Within r²SCAN+rVV10, a single HF molecule on suspended graphene with a one-ring hexavacancy whose 6 edge carbons are substituted by nitrogen (at the transition state for passing through) is found to have a distance dCM along the surface normal from the sheet's mid-plane to the centre of mass of 0.02 Å, a COM-to-defect-center distance projected onto the sheet plane of 0.13 Å, an acute angle between the line from the molecule's F to its H and the sheet's normal of 90 degrees, a net molecular charge (Bader) of -0.06 e, a min. r(H_mol···N_sheet) of 1.81 Å and a F-H bond length in the molecule of 0.947 Å.

a free-standing porous h-BN monolayer (one six-atom ring missing, 6 edge atoms capped with one H each) interacting with a single HF molecule (at the transition state for passing through) was studied in r²SCAN+rVV10, where its distance dCM along the surface normal from the sheet's mid-plane to the centre of mass equals 0.19 Å, its COM-to-defect-center distance projected onto the sheet plane equals 0.20 Å, its acute angle between the line from the molecule's F to its H and the sheet's normal equals 60 degrees, its net molecular charge (Bader) equals -0.08 e, its shortest distance from the molecule's H to the sheet's H equals 1.26 Å and its min. r(H_mol···B_sheet) equals 2.15 Å.

Within r²SCAN+rVV10, one O2 molecule on free-standing pristine monolayer 1H-MoS2 (in its physisorption well) is found to have a distance dCM along the surface normal from the sheet's mid-plane to the centre of mass of 4.64 Å, an acute angle between the molecule's axis and the sheet's normal of 89 degrees, a net molecular charge (Bader) of -0.01 e, a min. r(O_mol···S_sheet) of 3.45 Å, a O-O bond length in the molecule of 1.224 Å and a largest sheet-atom displacement of 0.00 Å.